DFT results

At the GGA-PBEsol level, a neutral Hf-on-Rh antisite defect (HfRh) in Hf2Ti3Rh (R-3m, rhombohedral) (24 atoms per supercell) shows an average outward displacement of the defect's nearest neighbors of 0.072 Å and a maximum host-atom displacement Δr_max of 0.277 Å.